First-principles data

formula  space group  theory  remark  result  measured
Mg4Pd3Bi  R-3m  DFT (r2SCAN)  -  density 6.73 g/cm³; energy above the convex hull of competing phases 43 meV per atom; cohesive energy E_c 3.24 eV per atom; D(E_F) 0.29 per eV per atom  -
ZnCu2S2  I-42d  r2SCAN+rVV10  -  density 4.61 g/cm³; cohesive energy E_c 3.61 eV per atom  -
CrRbCs2O4  Pmmn  r2SCAN+U  -  mass loss as O2 in the first decomposition step 1.4 %  -
CsNdO2  P63/mmc  DFT (PBE)  4f moments left out  net magnetic moment μ 0.00 μB/atom  -
ZnMgAgF7  P1  DFT (r2SCAN)  -  net magnetic moment μ 0.00 μB/atom  -
double perovskite BiYSr2O6  -  DFT (PBE)  -  theoretical band gap 2.02 eV  -
ZnSrF4  I41/a  r2SCAN+rVV10  -  density 4.49 g/cm³; energy above the convex hull of competing phases 22 meV per atom; cohesive energy E_c 4.63 eV per atom  -
HfLi2O3  C2/c  hybrid DFT (HSE06)  -  net magnetic moment μ 0.00 μB/atom  -
CdBrCl  P-3m1  HSEsol  -  theoretical band gap 4.23 eV  -
AgP2  P21/c  hybrid DFT (HSE06)  -  theoretical direct band gap 1.36 eV; density 4.94 g/cm³; energy above the convex hull of competing phases 0 meV per atom  density 5.01 g/cm³
Ta5Ga3  I4/mcm  DFT (r2SCAN)  -  incompressibility 195 GPa  -
Co4Mn3Ge  I4/mmm  DFT (r2SCAN)  -  density 8.55 g/cm³; cohesive energy E_c 4.25 eV per atom; D(E_F) 0.63 per eV per atom  -